First-principles data

compound	space group	system	method	remark	workfunction [eV]
CoRuSi2	-	thin film exposing the (001) face, approximately 9 Å thick	PBE	-	4.46
B2NP	R3m, rhombohedral	(11-20)-oriented surface, slab thickness = 4.3 Å	PBEsol	-	5.53
Au4Ti	I4/m, tetragonal	(110)-oriented surface, slab thickness = 13.7 Å	PBEsol	-	5.12
D011 nickel trialuminide	-	(010)-oriented surface, slab thickness = 7.3 Å	r2SCAN	-	3.74
MnP-type palladium monogermanide	-	(001)-oriented surface, slab thickness = 12.7 Å	rev-vdW-DF2	-	4.60
SrNi2Ge2	I4/mmm	(100) surface, 6.3 Å film	PBEsol	-	3.74
GeSiW	I4mm, tetragonal	(100)-oriented surface, slab thickness = 6.6 Å	revPBE	-	4.73
ordered Ta0.5Nb0.5C	P-6m2, hexagonal	(11-20)-oriented surface, slab thickness = 4.5 Å	PBE	-	4.00
WGe2	I4/mmm	(001) surface, 8.2 Å film	PBEsol	-	4.60
niobium trialuminide	-	thin film exposing the (100) face, approximately 8 Å thick	rSCAN	-	4.46
HfSbCl	P3m1	sheet, 1 layer	LDA	doubtful	4.22
CoO2Pt delafossite	-	(11-20)-oriented surface, slab thickness = 8.4 Å	PBEsol	-	4.73